With DFT (LDA), we obtain for MnFeCo₆Ga₄ (I4/mmm, tetragonal) a total magnetic moment per atom of 0.79 Bohr magnetons per atom.
Calculations on a Pb substitutional on W (Pb_W) in WAl₅ (P6₃22, hexagonal) (1 out of 8) with r²SCAN+rVV10 yield a DOS within ~0.4 eV of EF of 0.288 states/eV per atom.
With PET-OMat-S (machine-learned potential), we obtain for the (110) facet of TaWSi₄ (P4/mmm, tetragonal) (4.6 Å thick) a surface formation energy of 1.93 J m-2.
Calculations on a Zn substitutional on Cr (Zn_Cr) in rock-salt CrN (1 out of 16) with DFT-PBEsol (remark: not the ground state) yield a DOS within ~0.4 eV of EF of 0.968 states/eV per atom, a spin polarisation in the vicinity of the Fermi level of 50.95 %, a net magnetic moment of the simulation cell (spin only) of 28.67 Bohr magnetons and a highest spin moment of any atom of 1.825 Bohr magnetons.
With DFT-r2SCAN, we obtain for an Ag substitutional on Pd (Ag_Pd) in Ti₂Pd₂AlSb (I-42d, tetragonal) (1 out of 8) a unit-cell edge length a of 6.095 Å, a cell parameter along the c axis of 12.19 Å, a mean dopant–neighbour distance over the 8 closest atoms of 2.684 Å and a lattice volume change on a per-atom basis of 0.933 %.
With DFT-PBEsol, we obtain for Pb substituting for Ga (3-fold site) in Ba2Sr3InGa5 (P-6m2) (1 in 20) a DOS within ~0.4 eV of EF of 0.585 states/eV per atom.
Calculations on a 2D sheet of Al₂Si₂P₃Br₃ (P31m, trigonal) (4-layer stack) with mTASK (remark: doubtful) yield an ionisation energy of 6.52 eV.
With DFT-PBEsol, we obtain for Na₂CdSiSe₂S₂ (C2, monoclinic) a ΔEf of -0.84 eV atom⁻¹.
With DFT-PBEsol, we obtain for the (110) surface of YSc4Ir5 (P4/mmm) (9.1 Å film) a surface formation energy of 2.01 J m-2.
Calculations on a neutral vacant Se site (Va_Se) (site 5 of 5) in a sheet of VPt₂SSe₅ (pure-element reservoirs, 27-atom supercell) with DFT-r2SCAN yield an E_f of 1.38 eV.
With EV93, we obtain for the (010) facet of CdZn₄Se₄Te (Imm2, orthorhombic) (8.2 Å thick) a theoretical lowest direct band-gap energy E_dir of 1.437 eV.
With SCAN+rVV10, we obtain for a Hf substitutional on Sc (Hf_Sc) (next to 10 Cu and 8 Ni) in Sc₂Ni₅Cu₅ (Pmmm, orthorhombic) (1 out of 4) a DOS within ~0.4 eV of EF of 0.701 states/eV per atom.